r2SCAN+rVV10 gives In₄Mg₂SeS₇ (Cm, No. 8) a compression modulus of 75 GPa. r2SCAN+rVV10 predicts that the (1 0 0) surface of SnZnCu₂Te₃Se (Cm, No. 8) has a surface energy σ of 0.5 J/m². r2SCAN with spin-orbit coupling, by independent particles and with the shift to HSE06's gap, at 589 nm gives Bi2Sc3SbO12 (P2/c) (gap: HSE06, wavelength: 589, thickness: 500) a SOC-included sub-direct-gap refractive index at 589 nm of 2.21 and an optical birefringence at λ = 589 nm (spin-orbit interaction included, provided ħω is below the direct bandgap) of 0.085. r²SCAN gives Ba4As2Se (I-42d) a volumetric mass density of 5.20 g/cm³ and a crystal binding energy relative to isolated atoms of 4.02 eV per atom. r2SCAN+rVV10 gives the (13-1) surface of Ba4Sb2Te (Cc) (remark: may be polar) a surface energy σ of 0.7 J/m². r²SCAN predicts that Ta₃Sn₃In₄S₂₀ (P1, No. 1) has a rigidity modulus of 10 GPa and an E of 26 GPa. r2SCAN+rVV10 gives Sn₂Os₈Ti₃Hf₃ (Pm-3m, No. 221) a ΔEf of -0.5 eV per atom. r²SCAN gives bismuth trisulfide (Bi₂S₃) (R-3m, No. 166) a r2SCAN electronic dielectric constant of 10.19. Experimentally, Bi2S3 (orthorhombic, Pnma) has an electronic permittivity of 10.9.